DFT results

Within PBEsol molecular dynamics, one impact of a neutral 25 eV Br atom on bare m-HfO2(-111) surface (θ = 0°, aim point 0.1 Å from the topmost Hf atom, impact parameters 1.69 Å to O at the top and 0.10 Å to Hf at 0.9 Å below the top, T = 0 K) (remark: not checked against measurements; one trajectory, not a mean) is found to have a greatest depth of the Br (below the host's highest atom, negative above it) of -0.63 Å and a greatest recoil energy of any of the slab's atoms of 17.46 eV.